{"compound": "Pt grain-boundary diffusion in the (11-21)[1-100] symmetric tilt GB of HCP Ru", "method": "r²SCAN", "remark": "this method missed its lab check", "relative energy of substitutional Pt, referenced to the most stable Pt state there [eV]": 0.00, "energy of the Pt–vacancy pair on the Ru lattice sites above the Pt ground-state configuration there [eV]": 1.70}